Simulation summary

According to PBEsol, La2AgSi2 [C2/m] has a ⟨d⟩ from the Ag site to its 3 NNs of 2.561 angstrom.